Compound, Symmetry, System, expt., Functional, Remark, Result
NbWMo2S8, Pmm2, under 6 GPa, -, PBE+D3(BJ), doubtful, density of electronic states g(E) within roughly 0.4 eV on either side of the Fermi level 0.234 states/eV per atom
LiZr4N4Cl4, R-3m, (0001) in-plane biaxial strain of +0.75%, -, DFT (LDA), -, density of electronic states g(E) within roughly 0.4 eV on either side of the Fermi level 0.154 states/eV per atom
Hf5CN4, R-3m, -, -, PET-OMat-S (machine-learned potential), -, G_VRH 147.8 GPa; polycrystalline Young's modulus (Hill) 370.1 GPa; second-order elastic constant C11 439.2 GPa; second-order elastic constant C12 144.0 GPa; second-order elastic constant C13 166.0 GPa; second-order elastic constant C33 411.1 GPa
In2GaAlP4, I-4, "+2% (100) biaxial strain, out-of-plane dimension fixed", -, PET-MAD-S 1.6 (machine-learned potential), -, strain-induced change in total energy 8.940 meV/atom; avg. in-plane stress (+ = tension) 2.969 GPa
PtAu, Pm-3m, -, -, WC, -, density of electronic states g(E) within roughly 0.2 eV on either side of the Fermi level 0.760 states/eV per atom; ⟨v_F⟩ 4.278 10⁵ m/s
GeHfO4, P21/m, "ε_[100] = +3%, uniaxial", -, DFT (PBEsol), -, calculated electronic band gap 3.94 eV
CdZnO2, P3m1, -, -, HSEsol, -, calculated E_g (direct) 1.382 eV
VPtSe2Te2, P3m1, same cell size and shape as TaPtSe2Te2, -, DFT (PBE), -, magnetic moment per atom 0.21 Bohr magnetons per atom
ε-TaN, P-62m, -, TaN (phase not stated): formation enthalpy -252.4 kJ/mol (298 K), MACE-MPA-0 (machine-learned potential), -, heat of formation -1.04 eV/atom
Ta2O5, Cmmm, (001) in-plane biaxial strain of -3%, unstrained Ta2O5 (phase not stated): band gap 4.0 eV, HSE06@PBE, -, calculated electronic band gap 3.98 eV
TaNbMoSi6, P2221, P2221 order with 100% unlike pairs, -, DFT (PBE), -, volume per atom 14.3 Å^3/atom
SnGeSi2O8, Imm2, -, -, MS2, -, directional harmonic mean hole mass ⟨1/m_h*⟩⁻¹ 1.362 mₑ
GePb3C6, Cm, -, -, PET-MAD-S 1.6 (machine-learned potential), without LO-TO splitting, ω_max(Γ) 1272 cm-1
AgAl3, P4/mmm, (001) in-plane biaxial strain of -1%, -, DFT (PBEsol), doubtful, ⟨v_F⟩ 9.974 10⁵ m/s; strain-induced change in total energy 1.759 meV/atom
PbSnTe2, R-3m, -, -, DFT (PBEsol), -, volume per atom 32.3 Å^3/atom
Sn2Si2Ge3C, Cm, -1.5% biaxial strain in the (100) plane, -, PET-OMat-S (machine-learned potential), -, volume per atom 21.6 Å^3/atom